Calculated properties

HSE06+SOC predicts that the junction between InAs1−xSbx (x = 0.125) and ZnxMg1−xTe (x = 0.6875) on a (110) InAs substrate (remark: this method failed a lab check: barrier for electrons) has a barrier height for electrons going from the first layer to the second layer of 1.61 eV.